{"compound": "monoclinic MoSn7Cd8Cu16Te24Se7F", "space_group": "Cm", "method": "r²SCAN+rVV10", "shear elastic modulus [GPa]": 18, "tensile modulus [GPa]": 47}
{"compound": "tetragonal CdMgSi2As4 (101)", "space_group": "I-4", "method": "r²SCAN+rVV10", "remark": "may be polar", "surface energy γ [J m⁻²]": 1.02}